Simulation summary

## attack of HF on SiF₃-OAl(OH)₂(H₂O) (a cluster representing aluminum silicate) that breaks the Si–O bond in water, extra explicit waters: 3, etchant: 1 M, mechanism: associative
r²SCAN-D4/SMD//B3LYP-D4 results
remark: this method missed its lab check; includes the metal's uptake of water; the metal may hold too few waters; forms with a further bridge, which can be much lower, were left out
Gibbs energy change ΔG for forming the prereaction complex from the separated reactants at 25 °C: -25.6 kJ/mol
ΔG of TS1 for Si-F bond formation at 25 °C with respect to the separate reactants: -6.1 kJ/mol
G_rel of the 1st intermediate (adduct, T = 25 °C, referenced to separated reactants): -26.8 kJ/mol
ΔG(separated reactants → TS2) at 25 °C (H transfer): -19.4 kJ/mol
ΔG(separated reactants → adduct Int2) at 25 °C: -20.2 kJ/mol
Gibbs energy of the third activated complex (Si-O bond forming) minus the summed Gibbs energies of the individual reactants at 25 °C: 7.2 kJ/mol

## aqueous cleavage of the Si-O bond of Si(OH)₂-O in the ring Si(OH)₂O(SiH₂O) (a cluster model of strained SiO₂) by HF with H₃PO₄, associative route in 1 M pre-associated etchant with 3 extra explicit solvent waters
LC-ωPBE-D3(BJ)/SMD//B3LYP-D4 results
remark: this method missed its lab check
Gibbs energy change ΔG for forming the prereaction complex from the separated reactants at 25 °C: 12.7 kJ/mol
G(TS1) − G(separated reactants) for Si–F bond formation with H transfer at 25 °C: 22.4 kJ/mol
Gibbs free energy change for forming the intermediate adduct from the separated reactants at 25 °C: -20.1 kJ/mol
ΔG of the product complex vs. separated reactants (25 °C): -93.9 kJ/mol

## the aqueous cleavage of the Sc-O bond of Sc(OH)2(H2O)-OSc(OH)2(H2O) (a cluster model of Sc2O3) by H3PO4, 3 further explicit waters, etchant at 1 mol/L, a path on which the metal first binds the new group
LC-ωPBE-D3(BJ)/SMD//B3LYP-D4 results
remark: this method missed its lab check; a structure keeps a stray imaginary mode; includes the metal's uptake of water; the metal may hold too few waters; forms with a further bridge, which can be much lower, were left out
Gibbs energy change ΔG for forming the prereaction complex from the separated reactants at 25 °C: -114.6 kJ/mol

## the aqueous cleavage of the Si-N bond of Si(SiH3)2(NH2)-NHSiH3 (a cluster model of silicon-rich nitride) by water (helped by H3PO4), 3 further explicit waters, etchant at 1 mol/L, associative path
r²SCAN-D4/SMD//B3LYP-D4 results
remark: this method missed its lab check
Gibbs energy change ΔG for forming the prereaction complex from the separated reactants at 25 °C: -2.7 kJ/mol
G_rel of the 1st intermediate (adduct, T = 25 °C, referenced to separated reactants): -9.5 kJ/mol
ΔG(separated reactants → TS2) at 25 °C (H transfer): -4.2 kJ/mol
ΔG(separated reactants → adduct Int2) at 25 °C: -26.6 kJ/mol
Gibbs energy of the third activated complex (Si-O bond forming) minus the summed Gibbs energies of the individual reactants at 25 °C: 9.6 kJ/mol
Gibbs free energy change for forming the third intermediate (adduct) from the isolated reactants at 25 °C: 1.4 kJ/mol

## H₃PO₄-facilitated water attack on cluster-modeled SiO₂ (Si(OH)₂F-OSiH₃) with Si-O bond rupture in an aqueous medium, extra explicit waters: 3, etchant: 1 M, mechanism: associative
ωB97M-V/SMD//B3LYP-D4 results
remark: this method missed its lab check
Gibbs energy change ΔG for forming the prereaction complex from the separated reactants at 25 °C: 16.4 kJ/mol

## aqueous GeH₂F-SiH₃ + F⁻ reaction (Ge–Si cleavage, SiGe cluster model), 3 additional explicit water molecules, 1 M etchant, direct pathway without adduct formation
ωB97M-V/SMD//B3LYP-D4 results
remark: this method missed its lab check
Gibbs energy change ΔG for forming the prereaction complex from the separated reactants at 25 °C: 37.2 kJ/mol
Gibbs energy of the first transition state relative to the separated reactants (Ge-F forms, Ge-O forms and Ge-Si breaks, 25 °C): 144.5 kJ/mol
relative Gibbs energy ΔG of the intermediate (bond cleaved, incoming group bound to the central atom, 25 °C, separated reactants as zero): 133.8 kJ/mol
ΔG(separated reactants → TS2) at 25 °C (H transfer): 135.4 kJ/mol
ΔG of the product complex vs. separated reactants (25 °C): -11.4 kJ/mol

## H₃PO₄-induced splitting of the Si–N bond in a water-solvated silicon nitride cluster (SiF₃-NHSi(OH)₃), extra explicit waters: 3, etchant: 1 M, mechanism: associative
PBE0-D3(BJ)/SMD//B3LYP-D4 results
remark: this method missed its lab check
Gibbs energy change ΔG for forming the prereaction complex from the separated reactants at 25 °C: 16.7 kJ/mol
G_rel of the 1st intermediate (adduct, T = 25 °C, referenced to separated reactants): -1.5 kJ/mol
ΔG(separated reactants → TS2) at 25 °C (H transfer): 23.8 kJ/mol
ΔG(separated reactants → adduct Int2) at 25 °C: -18.5 kJ/mol
Gibbs energy of the third activated complex (Si-O bond forming) minus the summed Gibbs energies of the individual reactants at 25 °C: 8.9 kJ/mol
Gibbs free energy change for forming the third intermediate (adduct) from the isolated reactants at 25 °C: -25.6 kJ/mol

## peracetic-acid oxidation of the Si-C linkage in SiF₃-CH₂SiH₃, a molecular model of SiC or SiCO, in aqueous solution, explicit solvation by 3 extra waters, 1 molar etchant, oxidation in more than one elementary step
r²SCAN-D4/SMD//B3LYP-D4 results
remark: this method missed its lab check
Gibbs energy change ΔG for forming the prereaction complex from the separated reactants at 25 °C: 23.4 kJ/mol
Gibbs energy of the first transition state relative to the separated reactants (2 Si-O bonds form and H transfer, 25 °C): 74.7 kJ/mol
Gibbs free energy change for forming the intermediate adduct from the separated reactants at 25 °C: 34.3 kJ/mol
Gibbs energy of the second transition state relative to the separated reactants (C-O forms, Si-C breaks and O-O breaks, 25 °C): 68.4 kJ/mol
ΔG of the product complex vs. separated reactants (25 °C): -281.8 kJ/mol

## aqueous cleavage of the Si-O bond of Si(OH)3-OC2H5 (a cluster model of deposited SiO2) by water, associative route in pure H₂O, 3 explicit waters in addition to the reactants
PBE0-D3(BJ)/SMD//B3LYP-D4 results
remark: this method missed its lab check
Gibbs energy change ΔG for forming the prereaction complex from the separated reactants at 25 °C: 4.9 kJ/mol
ΔG of TS1 for Si-O bond formation at 25 °C with respect to the separate reactants: 66.9 kJ/mol
G_rel of the 1st intermediate (adduct, T = 25 °C, referenced to separated reactants): 61.4 kJ/mol
ΔG(separated reactants → adduct Int2) at 25 °C: 89.7 kJ/mol
Gibbs free energy change for forming the third intermediate (adduct) from the isolated reactants at 25 °C: 58.8 kJ/mol
ΔG of the product complex vs. separated reactants (25 °C): 3.8 kJ/mol

## aqueous Al-N scission with HCl as the etching species (Al(OH)₂(H₂O)-NHAl(OH)₂(H₂O) cluster for AlN), direct reaction with 1 M pre-associated etchant without forming an adduct, 3 extra explicit solvent waters
LC-ωPBE-D3(BJ)/SMD//B3LYP-D4 results
remark: this method missed its lab check; includes the metal's uptake of water; the metal may hold too few waters; forms with a further bridge, which can be much lower, were left out
Gibbs energy change ΔG for forming the prereaction complex from the separated reactants at 25 °C: -42.8 kJ/mol
transition-state free energy relative to infinitely separated reactants at 25 °C (Al–Cl bond forms as Al–N bond breaks): 18.9 kJ/mol
ΔG of the product complex vs. separated reactants (25 °C): -77.7 kJ/mol

## the aqueous cleavage of the Si-Si bond of SiH3-SiH3 (a cluster model of silicon) by water, 2 further explicit waters, in pure water, direct path with no adduct
LC-ωPBE-D3(BJ)/SMD//B3LYP-D4 results
remark: this method missed its lab check
Gibbs energy change ΔG for forming the prereaction complex from the separated reactants at 25 °C: 21.7 kJ/mol
ΔG(TS) relative to separated reactants (Si–O formation, Si–Si scission, H transfer, 25 °C): 160.6 kJ/mol
ΔG of the product complex vs. separated reactants (25 °C): -45.0 kJ/mol

## the aqueous cleavage of the Si-O bond of SiH(GeH3)2-OH (a cluster model of SiGe) by HF2⁻, 3 further explicit waters, etchant at 1 mol/L, associative path
PBE0-D3(BJ)/SMD//B3LYP-D4 results
remark: this method missed its lab check
Gibbs energy change ΔG for forming the prereaction complex from the separated reactants at 25 °C: 15.2 kJ/mol
ΔG of TS1 for Si-F bond formation at 25 °C with respect to the separate reactants: 58.0 kJ/mol
Gibbs free energy change for forming the intermediate adduct from the separated reactants at 25 °C: 38.6 kJ/mol
ΔG(TS2, Si–O cleavage + 2 H transfers) vs. separated reactants at 25 °C: 47.6 kJ/mol
ΔG of the product complex vs. separated reactants (25 °C): 10.7 kJ/mol

## cleavage of the Si–N bond of SiF₂-NH in cyclic SiF₂NH(SiH₂NH), a cluster model for silicon nitride, by aqueous HF₂⁻, extra explicit waters: 3, etchant: 1 M, mechanism: associative
PBE0-D3(BJ)/SMD//B3LYP-D4 results
remark: this method missed its lab check
Gibbs energy change ΔG for forming the prereaction complex from the separated reactants at 25 °C: 26.0 kJ/mol
G_rel of the 1st intermediate (adduct, T = 25 °C, referenced to separated reactants): -11.4 kJ/mol
free energy of the second transition state (2 hydrogen transfers) with respect to the isolated reactants at 25 °C: -14.1 kJ/mol
ΔG(separated reactants → adduct Int2) at 25 °C: -62.8 kJ/mol
Gibbs free energy change for forming the third intermediate (adduct) from the isolated reactants at 25 °C: -64.2 kJ/mol
ΔG(separated reactants → Si-N cleavage TS3) at 25 °C: -58.4 kJ/mol

## aqueous Ge-Si scission with HF as the etching species (GeH₂F-SiH₃ cluster for SiGe), 3 additional explicit water molecules, 1 M etchant, direct pathway without adduct formation
DLPNO-CCSD(T)/CBS//B3LYP-D4 plus ωB97M-V/SMD solvation results
remark: this method missed its lab check
Gibbs energy change ΔG for forming the prereaction complex from the separated reactants at 25 °C: 26.6 kJ/mol
transition-state free energy at 25 °C for germanium–fluorine bond formation, germanium–silicon bond cleavage and 3 hydrogen transfers, referenced to infinitely separated reactants: 174.3 kJ/mol
ΔG of the product complex vs. separated reactants (25 °C): 5.6 kJ/mol

## Si-H bond of Si(SiH₃)(OH)₂-H, a cluster model of Si, cleaved in water by HF with H₃O⁺, associative route in 1 M pre-associated etchant with 3 extra explicit solvent waters
PBE0-D3(BJ)/SMD//B3LYP-D4 results
remark: this method missed its lab check
Gibbs energy change ΔG for forming the prereaction complex from the separated reactants at 25 °C: 16.3 kJ/mol
relative Gibbs free energy of TS1 (Si-F bond forming and 3 H transfers, 25 °C, separated reactants set to zero): 51.7 kJ/mol
Gibbs free energy change for forming the intermediate adduct from the separated reactants at 25 °C: 12.1 kJ/mol
ΔG(TS2) vs. separated reactants (Si-H breaks, 2 H transfers, 25 °C): 62.2 kJ/mol
ΔG of the product complex vs. separated reactants (25 °C): -79.9 kJ/mol

## TiF₃-NH₂ + OH⁻ reaction in water (Ti–N cleavage, cluster model of an oxidized Ti nitride surface), hydrolysis in 1 M etchant with 3 extra explicit solvent waters
LC-ωPBE-D3(BJ)/SMD//B3LYP-D4 results
remark: this method missed its lab check; includes the metal's uptake of water; the metal may hold too few waters
Gibbs energy change ΔG for forming the prereaction complex from the separated reactants at 25 °C: -148.5 kJ/mol
activation free energy ΔG‡ for breaking the Ti-N bond at 25 °C (referenced to infinitely separated reactants): -116.4 kJ/mol
ΔG of the product complex vs. separated reactants (25 °C): -138.8 kJ/mol